{"compound": "Ba2Bi2O2Te3", "space_group": "#12", "method": "DFT-PBEsol", "shear modulus (Hill average) [GPa]": 20.17, "Young's modulus (Hill average) [GPa]": 50.89, "Poisson's ratio (Hill average)": 0.261, "longitudinal speed of sound in a polycrystal [km/s]": 2.994, "transverse speed of sound in a polycrystal [km/s]": 1.702, "elastic Debye temperature [K]": 182.6}
{"compound": "GaAlB2As4", "space_group": "#8", "method": "PET-MAD-S 1.6 (machine-learned potential)", "shear modulus (Hill average) [GPa]": 69.27, "Young's modulus (Hill average) [GPa]": 166.5, "Poisson's ratio (Hill average)": 0.202, "Vickers hardness (empirical estimate) [GPa]": 10.46, "longitudinal speed of sound in a polycrystal [km/s]": 6.181, "transverse speed of sound in a polycrystal [km/s]": 3.779}
{"compound": "Ga3B4Sb7", "space_group": "#160", "method": "PET-OMat-S (machine-learned potential)", "shear modulus (Hill average) [GPa]": 35.41, "Young's modulus (Hill average) [GPa]": 89.82, "elastic constant C11 [GPa]": 109.1, "elastic constant C12 [GPa]": 30.51, "elastic constant C13 [GPa]": 42.70, "elastic constant C33 [GPa]": 138.3}
{"compound": "NbTa2VC2", "space_group": "#6", "method": "PET-OMAD-S (machine-learned potential)", "shear modulus (Hill average) [GPa]": 95.50, "Young's modulus (Hill average) [GPa]": 249.9, "Poisson's ratio (Hill average)": 0.308, "longitudinal speed of sound in a polycrystal [km/s]": 5.517, "transverse speed of sound in a polycrystal [km/s]": 2.904, "elastic Debye temperature [K]": 411.7}